Q: What does a collision-limit estimate on r2SCAN-D4//PBE0-D3(BJ) give for the gas-phase reaction SeCl2 → SeCl + Cl (remark: not checked against measurements)?
A: The log10 k_∞ (s⁻¹), upper bound, 200 °C is -11.4, the log10 k_∞ (s⁻¹), upper bound, 300 °C is -6.6 and the log10 k_∞ (s⁻¹), upper bound, 400 °C is -3.3.

Task: estimate the optB88-vdW//rev-vdW-DF2 result for the W(110) surface reaction step WCl5(s) + SiH3(s) → WCl4(s) + SiH3Cl(s), with (s) denoting an adsorbed surface species (remark: this method puts whole depositions too far uphill).
Answer: reaction energy E_rxn, non-interacting separate adsorbates -0.02 eV

Q: What does ωB97X-D3(BJ) give for the transition state for the gas-phase protolysis reaction WOCl4 + HI → WOCl3I + HCl (singlet PES)?
A: The unsigned imaginary frequency ν_i is 445 cm⁻¹ and the net charge of the first reactant fragment from Hirshfeld population analysis is 0.07 e.

Q: What does scalar-relativistic CCSD(T) give for the H–Ir pair (neutral atoms, isolated) (lowest electronic state found, classical scattering, repulsive part of the potential, vs. center-of-mass energy) (remark: not checked against measurements)?
A: The momentum-transfer cross section at 100 eV is 1.17 Å², the momentum-transfer cross section at 300 eV is 0.590 Å², the momentum-transfer cross section at 1000 eV is 0.231 Å² and the momentum-transfer cross section at 3000 eV is 0.0853 Å².

Task: estimate the DLPNO-CCSD(T)/CBS//B3LYP-D4 plus ωB97M-V/SMD solvation result for the cleavage of the Si–Ge bond by aqueous HF2⁻ in the Si(GeH3)(OH)2-GeH3 cluster model of SiGe (1 M etchant, 3 more waters treated explicitly, associative channel) (remark: this method missed its lab check).
Answer: Gibbs free energy of the product complex relative to the separated reactants at 25 °C -87.9 kJ/mol

Q: What does rev-vdW-DF2 give for Mo(100) with one top-layer Mo atom replaced by S (remark: this method missed its lab check on pure metals; run without spin, though it may be magnetic; metastable, as the impurity lies lower away from the site)?
A: The substitutional formation energy E_f (μ_S from gaseous H2S minus H2, μ_Mo from bulk solid Mo) is -2.15 eV and the segregation energy relative to the equivalent site 4.6 Å below the surface (negative if this site is favored) is -3.63 eV.

Task: estimate the rev-vdW-DF2 result for CH3N(CH2)CH3(ads) → CH3N(CH)CH3(ads) + H(ads) on Ni-terminated δ-Ni2Si(100) (axes b < a < c) (remark: this method missed its lab check).
Answer: energy barrier for the surface reaction from the adsorbed initial state 0.82 eV

Q: What does r2SCAN give for an O atom (bonded to 2 In and 1 Ga; to 2 In, 1 Ga and 1 Zn without the defect; 3.36 Å from the defect) at an O vacancy (charge 0; the missing O was bonded to 1 In, 1 Ga and 1 Zn; nearest metals In at 1.7 Å, Zn at 2.0 Å, Ga at 2.1 Å, Zn at 2.8 Å and Ga at 3.1 Å) in a-InGaZnO4 model prepared by cooling at 3 K/ps (remark: such values missed their lab check; a learned potential made the glass; it may ionize in a larger cell)?
A: The ¹⁷O quadrupole coupling C_Q (eQV_zz/h) is 4.20 MHz and the electric field gradient asymmetry parameter is 0.55.

Q: What does harmonic transition-state theory on RPBE//rev-vdW-DF2 give for SiH2Cl2(ads) → SiHCl2(ads) + H(ads) on TiSi2(111) (C54 phase, Si termination, Si precoverage 8.8 nm⁻²) (slab cell with a surface area of 1.36 nm²) (remark: the reactant is unbound in this method, so this means little)?
A: The log10 of the forward rate coefficient in s⁻¹ at 200 °C is 1.4, the log10 of the forward rate coefficient in s⁻¹ at 300 °C is 3.2 and the log10 of the forward rate coefficient in s⁻¹ at 400 °C is 4.5.

Task: estimate the B2GP-PLYP-D3(BJ)//ωB97X-D3(BJ) result for the gas-phase dissociative ionization e⁻ + SnF4(NCMe) → SnF4 + MeCN⁺ + 2 e⁻ (NCMe: acetonitrile) (remark: not checked against measurements).
Answer: thermochemical onset at 0 K 12.85 eV

Q: What does rev-vdW-DF2 give for CHC* → CH* + C* on O/Ru(0001) (O precoverage = 3.9 nm⁻²) (slab cell with a surface area of 1.02 nm²) (remark: this method missed its lab check on clean surfaces' barriers)?
A: The energy barrier for the surface reaction from the adsorbed initial state is 1.23 eV, the E_a,rev (from separately adsorbed products) is 0.96 eV and the E_TS(covered) − E_TS(clean), both relative to the gas phase is 0.83 eV.

Q: What does PBE0-D3(BJ)//ωB97X-D3(BJ) give for the gas-phase abstraction Ir(MeCp)(chd) + NH2 → Ir(cyclo[CH2CHCHCHCHCH])(MeCp) + NH3 (chd: 1,3-cyclohexadiene) (remark: the same calculation in ωB97M-V missed its lab check on activation energies)?
A: The enthalpic barrier at 298 K from infinitely separated reactants along the doublet reaction path is -1.4 kJ/mol.

Task: estimate the rev-vdW-DF2 result for the CH3C(N)NCH2O/Cu(111) adsorption system (remark: this method missed its lab check).
Answer: formation energy relative to CH4(g), NH3(g), H2O(g) and H2(g) 4.66 eV

Q: What does r2SCAN+rVV10 give for single Al atom on S-deficient freestanding monolayer 1H-WS2, one S atom removed from the top surface (as-landed position, atom supplied from below)?
A: The net Bader charge of Al is 0.99 e, the Hirshfeld spin moment of Al is 0.00 Bohr magnetons, the N↑ − N↓ is 1 Bohr magnetons, the shortest Al–S interatomic distance is 2.55 Å and the shortest Al–W interatomic distance is 3.32 Å.

Q: What does PBE0-D3(BJ)//ωB97X-D3(BJ) give for Br⁻ formation from gaseous PtBr2(CO) by electron-induced ion-pair dissociation, leaving PtBr(CO)⁺ (remark: not checked against measurements)?
A: The thermochemical onset at 0 K is 8.57 eV.

Task: estimate the rev-vdW-DF2//r2SCAN+rVV10 result for the reaction Al(hfac)* + F* + Hhfac(g) → Al(hfac)2* + HF(g) at a top Al atom (originally bonded to 2 O and 2 F) on amorphous Al2O3 film surface carrying 7.2 fluorine atoms per nm² (1.11 nm² slab cell) (remark: not checked against measurements; a state may be metastable; crowded by its periodic images; one patch of a glass that a learned potential made; the surface is metastable, as it has a lower form).
Answer: reaction energy of the ligand's uptake 0.05 eV